Calculated properties

Within B2GP-PLYP-D3(BJ)//ωB97X-D3(BJ), gaseous MnCp(C2H4)(CO)2⁻ (doublet, in loosely held pieces, anion of: dicarbonyl(cyclopentadienyl)(ethylene)manganese) (remark: spin-contaminated) is found to have an electronic energy of the quartet relative to the doublet of 0.86 eV.